Calculated properties

revPBE+D3(BJ) run on wurtzite aluminum nitride, (10-10) biaxial strain, ε = -1% finished: electron effective mass = 0.33 m_e